Calculated properties

VSrSbO6 in P-1, ordered P-1 structure with 33% unlike-atom pairs by DFT-HSE06 -> median photon energy hν for optical transitions 8.780 eV
BaTiAs2O8 in P-3 by DFT-r2SCAN -> median photon energy hν for optical transitions 8.510 eV
lead zirconium oxide in R-3c, [1-100], [0001] shear strain component = +4.5% by HSE06+BSE -> median photon energy hν for optical transitions 5.955 eV
In5Sb3S3 in Pmm2 by DFT-r2SCAN -> median photon energy hν for optical transitions 3.804 eV
SiC2N4 in Pn-3m by DFT-PBEsol -> median photon energy hν for optical transitions 5.927 eV
GaCsSe2 in Immm, at a pressure of 8 GPa by DFT-r2SCAN -> median photon energy hν for optical transitions 6.431 eV
MgB2GeO6 in R-3 by r²SCAN+rVV10 -> median photon energy hν for optical transitions 12.84 eV
CdHg3MgSe5 in Imm2, at 3 GPa by DFT-r2SCAN -> median photon energy hν for optical transitions 4.158 eV
ordered Ba0.5Sr0.5O2 in C2/m by DFT-r2SCAN -> median photon energy hν for optical transitions 10.35 eV
InSbSeTe2 in R3m by rev-vdW-DF2 -> median photon energy hν for optical transitions 1.642 eV
2H-YCuO2 in P63/mmc, -4.5% biaxial strain in the (0001) plane, other dimensions held by G0W0+BSE -> median photon energy hν for optical transitions 5.694 eV
AlAgGeS4 in I-4 by mBJ -> median photon energy hν for optical transitions 7.218 eV
Si in P43212 by mBJ -> median photon energy hν for optical transitions 3.440 eV
Au2AgK2FrSb2 in C2/m by DFT-r2SCAN -> median photon energy hν for optical transitions 3.114 eV
lead metastannate in R-3 by rev-vdW-DF2 -> median photon energy hν for optical transitions 5.785 eV, energy relative to the Fd-3m phase -124.7 meV/atom
silicon(IV) selenide in Ibam, at a pressure of 6 GPa by rev-vdW-DF2 -> median photon energy hν for optical transitions 5.114 eV
PbGe3Te4 in Pm by revTPSS (remark: doubtful: the cells may differ in a second way, such as a distortion that only some of them made, so their differences needn't come from the stated change) -> median photon energy hν for optical transitions 2.039 eV
ZnMg3S3Te in Pm by mBJ -> median photon energy hν for optical transitions 7.221 eV
calcium silicofluoride in R-3, uniaxial [0001] strain of +2% by DFT-r2SCAN (remark: doubtful: it relaxed to a cell whose proportions differ from the given one's by over 8%) -> median photon energy hν for optical transitions 18.30 eV, ΔE vs. the undeformed cell 0.826 meV/atom, longitudinal stress in uniaxial tension (+) or compression (−) 0.870 GPa
alpha-carbon monoxide by r²SCAN+D3(BJ) -> median photon energy hν for optical transitions 10.90 eV
TiGeO4 in I-4 by DFT-r2SCAN -> median photon energy hν for optical transitions 8.176 eV
LiAuK2Te2 in C2/m by HSE06+BSE -> median photon energy hν for optical transitions 4.349 eV
gallium orthovanadate in P2/c by DFT-PBEsol -> median photon energy hν for optical transitions 4.114 eV
distrontium stannate in P42/ncm, uniaxial [001] strain of -1% by DFT-PBEsol -> median photon energy hν for optical transitions 8.440 eV, ΔE vs. the undeformed cell 0.749 meV/atom, longitudinal stress in uniaxial tension (+) or compression (−) -1.502 GPa